Compound	Case	Theory	Remark	Intrinsic Ec from the steepest slope of the path (forward) [MV/cm]	Intrinsic coercive field from max. dE/dP along the path, backward switching [MV/cm]
polar orthorhombic (Pca21) HfO2 with Y on 6.25% of the cation sites and compensating vacancies on 1.56% of the O sites	biaxially strained (0%) (001) film, single Hf30Y2O63 SQS, coherent polarization reversal, O-crossing path through Pbcm (cation planes traversed)	r2SCAN meta-GGA	the same calculation in r2SCAN+rVV10 missed its lab check; real films switch at far lower fields	19.4	19.3
titanium-doped HfO2 in the polar Pca2_1 phase, Ti on 6.25% of cation sites	film orientation (111), biaxial strain -2%, one Hf30Ti2O64 SQS, switching path: uniform, via tetragonal	DFT-LDA	the same calculation in r2SCAN+rVV10 missed its lab check; real films switch at far lower fields	15.7	12.7